First-principles data

- Zr6CCl14 (Cmce): r2SCAN meta-GGA elastic constant (C11) 55.0 GPa, elastic constant (C12) 8.1 GPa, elastic constant (C13) 17.9 GPa, elastic constant (C22) 36.5 GPa, elastic constant (C23) 17.5 GPa, elastic constant (C33) 43.0 GPa